First-principles data

## NaPb2IO6 (space group P21/c)
r2SCAN results
field gradient Vzz (I): -1.55 ×10²¹ V/m²
field gradient's asymmetry (I): 0.46
quadrupole coupling size (I): 25.8 MHz
highest NQR line (I): 7.47 MHz